According to rVV10, MoSeTe [R3m, No. 160] has a CBM effective mass of 0.49 m₀. According to DFT-PBE, ordered BiSbTe2.5Se0.5 [Cm, No. 8] has a CBM effective mass of 0.12 m₀. At the GLLB-SC level, a sheet of BiScSb2Se2Te4 shows a CBM effective mass of 0.18 m₀. According to WC, rocksalt BaTe [Fm-3m, No. 225] has a CBM effective mass of 0.35 m₀.